{"compound": "amorphous In-Ga oxide (In:Ga = 1:2)", "system": "O atom (bonded to 4 In; 3.46 Å from the defect) at an O vacancy holding one H (charge -1; as H on metal; the missing O was bonded to 2 In and 2 Ga; nearest metals In at 1.8 Å, Ga at 2.0 Å, In at 2.1 Å, Ga at 2.5 Å and Ga at 3.7 Å)", "method": "DFT (r2SCAN)", "remark": "not checked against measurements; a learned potential made the glass; metals trap two of the electrons, and in HSE06 such forms are almost never as stable as charge +1; without the cell's charged background, about 0.2 eV higher per unit of positive charge; with the core hole its sign may differ", "initial-state O 1s binding-energy shift (relative to its element's mean in the defect-free film) [eV]": -0.30, "initial-state O 1s binding-energy shift (relative to the same atom without the defect) [eV]": -0.23}
{"compound": "Mo(110)/a-Al₂O₃/Mo(110) (+6.2 O/nm²)", "system": "O atom (bonded to 3 Al at 1.76 to 2.01 Å; 3.5 Å from the defect's centre; 3.5 Å into the amorphous Al2O3 from the electrode's outer plane) at La on Al's site (2.4 Å into the amorphous Al2O3 from the electrode's outer plane) in a stack", "method": "LAK ΔSCF on r²SCAN geometries", "remark": "atoms' shifts narrowly missed their lab check; one small model of the interface; the stack has a lower, rebuilt form", "core-level O 1s binding-energy shift (relative to the same atom without the defect) [eV]": -0.35}
{"compound": "cubic ordered Mg₀.₁₂₅Zn₀.₈₇₅Se", "space_group": "F4̄3m, no. 216", "system": "B interstitial, atomically ordered alloy", "method": "DFT (r2SCAN)", "remark": "the guest may have taken a host atom's site", "distance from the B atom to its nearest neighbour, Se (charge +3) [Å]": 2.10}
{"compound": "amorphous InGaZnO_x (In/Ga/Zn molar ratio 1/2/1)", "system": "O atom (bonded to 1 In and 2 Ga; 2.88 Å from the defect) at an O vacancy holding two H (charge 0; as two H on metals; the missing O was bonded to 2 Ga and 1 Zn; nearest metals Ga at 1.7 Å, Zn at 2.6 Å, Ga at 2.6 Å, Ga at 3.1 Å and Ga at 3.1 Å)", "method": "DFT (r2SCAN)", "remark": "such values missed their lab check; a learned potential made the glass; includes a lasting rearrangement of the glass", "quadrupole coupling C_Q of ¹⁷O [MHz]": 5.20, "field-gradient asymmetry η": 0.56}
{"compound": "Sn:ZrO₂ in the antipolar Pbca phase, 6.25 cation% Sn", "system": "epitaxial constraint: polar phase (111), biaxial strain 0%, orientation of lowest energy for this phase, 1 SQS, Zr₃₀Sn₂O₆₄", "method": "HSE06 on r²SCAN+rVV10 geometries", "remark": "not checked against measurements", "highest filled level relative to the polar Pca21 film's (aligned at the anions) [eV]": -0.11, "lowest empty level relative to the polar Pca21 film's (aligned at the anions) [eV]": -0.16}
{"compound": "hydrolysis of SiF₃–N(CH₃)SiH₃ (a cluster mimicking SiCN) at the Si–N bond promoted by H₃PO₄(aq)", "system": "1 M etchant, 3 more waters treated explicitly, associative channel", "method": "LC-ωPBE-D3(BJ)/SMD//B3LYP-D4", "remark": "this method missed its lab check; no saddle was found, so a constrained structure stands in for it", "Gibbs energy of the fifth transition state relative to the separated reactants (Si-N breaks, 25 °C) [kJ/mol]": 3.7}
{"compound": "amorphous InGaO_x (In/Ga = 1/5)", "system": "O atom (bonded to 4 Ga; 3.53 Å from the defect) at interstitial H (charge +1; as a hydroxyl; nearest metals Ga at 2.3 Å, Ga at 2.6 Å, Ga at 2.8 Å, Ga at 2.8 Å and Ga at 2.8 Å)", "method": "HSE06 on r²SCAN geometries", "remark": "such values missed their lab check; a learned potential made the glass", "quadrupole coupling C_Q of ¹⁷O [MHz]": -4.72}
{"compound": "α-Al₂O₃", "space_group": "R3̄c, no. 167", "system": "P substituting for Al, electrically neutral", "method": "HSE06 (partly with r²SCAN force constants) + T-matrix", "remark": "not checked against measurements", "lowest resonant phonon-scattering frequency (sharp or broad, from the scattering phase shifts) [THz]": 6.2}
{"compound": "bare Cu(100)", "system": "band of the antisymmetric N-C stretch of CH3 bonded to N (mixed with the rock of CH3 bonded to N; one mode per cell) at the reacting site after the step SiMe3(NMe2) → SiMe3* + NMe2*, 1.0 nm² cell", "method": "rev-vdW-DF2", "remark": "the product may have lower forms", "mean length of the stretching bonds [Å]": 1.468}
{"compound": "amorphous In-Ga-Zn oxide (In:Ga:Zn = 1:4:1)", "system": "O atom (bonded to 1 In and 2 Ga; 2.99 Å from the defect) at interstitial H (charge -1; as a hydroxyl; nearest metals Ga at 2.5 Å, Ga at 2.5 Å, Ga at 2.7 Å, Ga at 2.9 Å and Zn at 2.9 Å)", "method": "DFT (r2SCAN)", "remark": "such values missed their lab check; a learned potential made the glass; metals trap two of the electrons, and in HSE06 such forms are almost never as stable as charge +1; includes a lasting rearrangement of the glass", "quadrupole coupling C_Q of ¹⁷O [MHz]": 4.28, "field-gradient asymmetry η": 0.52}
{"compound": "wurtzite Al₀.₆₇Sc₀.₃₃N(0001) thin-film capacitor with its top and bottom Pt(111) electrodes shorted together", "system": "8 cation planes thick, ordered alloy with zigzag chains of the rarer cation, fcc Pt strained to fit the film, abrupt single-domain model, with 1 N removed and 1 O added for each outermost cation at its top interface, polarized toward the top interface", "method": "LDA on r²SCAN+rVV10 geometries", "remark": "not checked against measurements; a band edge is near the Fermi level in r2SCAN+rVV10, so carriers may spill into the film", "shift of the top interface's electron barrier from the stoichiometric interface's [eV]": -2.09}
{"compound": "MoSi2", "space_group": "I4/mmm", "system": "cleavage through a sheet of B on Si sites in the (001) plane, C11b structure, 2.44 B per nm² or 1 per 4 primitive cells of the plane, neutral cell, cut between atomic planes 1.33 Å apart, with Si outermost on both sides, with B on the relaxed surface after cleaving", "method": "DFT (r2SCAN)", "Bader charge of B [e]": -0.90, "shortest B-Si distance [Å]": 2.002, "height of B above the outermost host atom [Å]": -0.69}
{"compound": "InGaZnO₄ in the amorphous state", "system": "Ga atom (bonded to 4 O; 3.74 Å from the defect) at an O vacancy with one H 2.7 Å away (charge -1; as H on metal; the missing O was bonded to 1 In and 3 Zn; the metals nearest to the vacant site are In at 1.4 Å, Zn at 2.2 Å, Zn at 2.4 Å, Zn at 3.0 Å and In at 3.2 Å)", "method": "DFT (r2SCAN)", "remark": "not checked against measurements; a learned potential made the glass; metals trap two of the electrons, and in HSE06 such forms are almost never as stable as charge +1; includes a lasting rearrangement of the glass; without the cell's charged background, about 0.2 eV higher per unit of positive charge; with the core hole its sign may differ", "initial-state Ga 1s binding-energy shift (relative to its element's mean in the defect-free film) [eV]": -0.02, "initial-state Ga 1s binding-energy shift (relative to the same atom without the defect) [eV]": 0.18}
{"compound": "Zn₂SnO₄ (P₄₁₂₂) doped with 1.5×10^21 cm^-3 In on Zn sites (6.25% substitution)", "system": "charge-neutral periodic doping, site bonded to 6 oxygen atoms, cell fixed to the undoped r2SCAN lattice, dopant site symmetry 2, no spin-orbit interaction", "method": "HSE06 on r²SCAN geometries", "remark": "not checked against measurements; another form is close in energy, and other methods may prefer it", "shift of the valence band edge on doping (aligned at the host's cores) [eV]": -0.068, "spectral weight kept by the valence band edge [%]": 96, "share of the valence band edge on In [%]": 0.3, "shift of the conduction band edge on doping (aligned at the host's cores) [eV]": -0.273, "spectral weight kept by the conduction band edge [%]": 99, "share of the conduction band edge on In [%]": 3.3}
{"compound": "bare Mo(110)", "system": "surface Mo atom (bonded to 10 Mo, and to O of the adsorbate; 0.2 Å above the adsorbate-free surface's top heavy atom; one of 3 alike) beside intact adsorbed Hf(OEt)4, coverage 0.65 per nm²", "method": "RPBE ΔSCF on r²SCAN+rVV10 geometries", "remark": "its lab check passed, but had no case like this", "core-level Mo 3d5/2 binding energy (from the Fermi level, calibrated to one measured line) [eV]": 227.93, "core-level Mo 3d5/2 binding-energy shift (relative to the substrate's own line) [eV]": 0.03}
{"compound": "H loss from Si₃H₈* to form SiH₃SiHSiH₃* and H* on the Si-terminated (112) facet of tetragonal-phase WSi₂ already carrying 14.5 Si adatoms per nm²", "system": "simulation cell of 1.24 nm² in the surface plane", "method": "harmonic transition-state theory on r²SCAN+rVV10//rev-vdW-DF2", "remark": "the same calculation in rev-vdW-DF2 missed its lab check on clean surfaces' barriers; the surface itself rearranges; the layer rearranges into a lower form than its reference; an adsorbed state may be short-lived; the search may have missed a lower arrangement of the layer", "log10 of the forward rate constant in s⁻¹ (200 °C)": 8.2, "log10 of the forward rate constant in s⁻¹ (300 °C)": 8.9, "log10 of the forward rate constant in s⁻¹ (400 °C)": 9.4}